Na(110) on BaF2(111) (fluorite structure); r2SCAN+rVV10 with HSE06 band edges; electron Schottky barrier: 1.62 eV
Ag(111)/Cs₂PbCl₆(111) interface; r2SCAN+rVV10 with HSE06 band edges (remark: this method failed a lab check: a barrier's change between two metals on one substrate); electron Schottky barrier: -0.0377 eV; hole Schottky barrier: 2.46 eV
Cu(111)/ZnSiO₃(100) interface; r2SCAN+rVV10 with HSE06 band edges (remark: this method failed a lab check: a barrier's change between two metals on one substrate); electron Schottky barrier: 2.23 eV; hole Schottky barrier: 3.32 eV
K(110)/InSe(0001) [P6̄m2] interface; r2SCAN+rVV10 with HSE06 band edges (remark: this method failed a lab check: a barrier's change between two metals on one substrate); electron Schottky barrier: 0.0580 eV; hole Schottky barrier: 1.04 eV